First-principles data

| formula | space group | functional | result |
|---|---|---|---|
| LaRh3B2 | P6/mmm | r²SCAN | mean vibrational wavenumber of the La sublattice 103 cm⁻¹; mean vibrational wavenumber of the Rh sublattice 155 cm⁻¹; mean vibrational wavenumber of the B sublattice 421 cm⁻¹ |
| CeFe2Si2 | I4/mmm | r²SCAN | mean vibrational wavenumber of the Ce sublattice 127 cm⁻¹; mean vibrational wavenumber of the Fe sublattice 187 cm⁻¹; mean vibrational wavenumber of the Si sublattice 301 cm⁻¹ |
| Li2PaWO6 | P-1 | r²SCAN | mean vibrational wavenumber of the Li sublattice 363 cm⁻¹; mean vibrational wavenumber of the Pa sublattice 135 cm⁻¹; mean vibrational wavenumber of the W sublattice 174 cm⁻¹; mean vibrational wavenumber of the O sublattice 379 cm⁻¹ |
| InS | R3m | r²SCAN+rVV10 | mean vibrational wavenumber of the In sublattice 82 cm⁻¹; mean vibrational wavenumber of the S sublattice 206 cm⁻¹ |
| AgIn3P2Se2 | P-4m2 | r²SCAN+rVV10 | mean vibrational wavenumber of the Ag sublattice 74 cm⁻¹; mean vibrational wavenumber of the In sublattice 121 cm⁻¹; mean vibrational wavenumber of the P sublattice 292 cm⁻¹; mean vibrational wavenumber of the Se sublattice 148 cm⁻¹ |
| Li4Sr3Si2N6 | C2/m | r²SCAN | mean vibrational wavenumber of the Li sublattice 431 cm⁻¹; mean vibrational wavenumber of the Sr sublattice 132 cm⁻¹; mean vibrational wavenumber of the Si sublattice 494 cm⁻¹; mean vibrational wavenumber of the N sublattice 487 cm⁻¹ |
| Mo5B3 | I4/mcm | r²SCAN | mean vibrational wavenumber of the Mo sublattice 203 cm⁻¹; mean vibrational wavenumber of the B sublattice 507 cm⁻¹ |
| BaP2O6 | P212121 | r²SCAN | mean vibrational wavenumber of the Ba sublattice 90 cm⁻¹; mean vibrational wavenumber of the P sublattice 632 cm⁻¹; mean vibrational wavenumber of the O sublattice 517 cm⁻¹ |
| ScVCo2Sb2 | Pmn21 | r²SCAN | mean vibrational wavenumber of the Sc sublattice 239 cm⁻¹; mean vibrational wavenumber of the V sublattice 228 cm⁻¹; mean vibrational wavenumber of the Co sublattice 223 cm⁻¹; mean vibrational wavenumber of the Sb sublattice 158 cm⁻¹ |
| L12 VCo3 | - | r²SCAN | mean vibrational wavenumber of the V sublattice 204 cm⁻¹; mean vibrational wavenumber of the Co sublattice 205 cm⁻¹ |
| CaSc2VO6 | P1 | r²SCAN+U | mean vibrational wavenumber of the Ca sublattice 234 cm⁻¹; mean vibrational wavenumber of the Sc sublattice 280 cm⁻¹; mean vibrational wavenumber of the V sublattice 302 cm⁻¹; mean vibrational wavenumber of the O sublattice 420 cm⁻¹ |
| NiAs-type NiTe | - | r²SCAN | mean vibrational wavenumber of the Ni sublattice 131 cm⁻¹; mean vibrational wavenumber of the Te sublattice 114 cm⁻¹ |